hexagonal TiBi (P63/mmc, no. 194), started as P63/mmc; OFR2; average DOS within approximately ±0.2 eV of the Fermi level: 0.920 states/eV per atom; total energy with respect to the CsCl structure type: -142.6 meV/atom
trigonal Ru3Pt2Ni (P3m1, no. 156); HSE06; V/N: 13.5 A^3/atom